Calculated properties

* α-quartz SiO2 [P3221], N on O's site next to interstitial Na, charge +1, spin 1/2, about C1 symmetry, nucleus: Na with 5 O at 2.16 to 2.53 Å and 1 N at 2.43 Å, part of the defect, 2.43 Å from the atom with the most spin: PBEsol on HSE06 geometries ²³Na NQCC -4.57 MHz, local spin population from Voronoi analysis -0.001 electrons